Simulation summary

| formula | symmetry | case | theory | result |
|---|---|---|---|---|
| BaNiCu2 | R-3m | - | PBEsol | elastic constant C13 20.41 GPa; elastic constant C33 105.6 GPa; elastic constant C44 8.64 GPa; Poisson's ratio (Hill) 0.334 |
| GaSnO3 | P-31m | on the lattice of AlSnO3 | PBEsol | elastic constant C13 82.61 GPa; elastic constant C33 178.2 GPa; elastic constant C44 12.43 GPa; Poisson's ratio (Hill) 0.387 |
| Au3NbS3Se | R3m, No. 160 | cell parameters taken from Ag3NbS3Se | PBEsol | elastic constant C13 23.32 GPa; elastic constant C33 53.28 GPa; elastic constant C44 25.11 GPa; Poisson's ratio (Hill) 0.250; longitudinal wave velocity of the polycrystalline aggregate 3.023 km/s; vt (polycrystal) 1.745 km/s |
| Fe4Ir2GaGe | P-4m2, No. 115 | - | r2SCAN | elastic constant C13 191.5 GPa; elastic constant C33 223.7 GPa; elastic constant C44 121.1 GPa; largest local spin magnetic moment μ_spin 3.001 Bohr magnetons; Poisson's ratio (Hill) 0.370; longitudinal wave velocity of the polycrystalline aggregate 4.817 km/s |